DFT results

Crystal; Case; Theory; Remark; Overall reaction energy, normalized per atom removed [eV]
amorphous Al2O3 at zero adsorbate coverage; reaction Al* + 3 CH3COOH(g) → Al vacancy holding 3 H + Al(CH3COO)3(g) at a top Al atom (originally bonded to 3 O), 1.11 nm² cell; rev-vdW-DF2//r²SCAN+rVV10; "r2SCAN+rVV10 missed its lab check on which materials etch; one patch of a glass that a learned potential made"; -2.83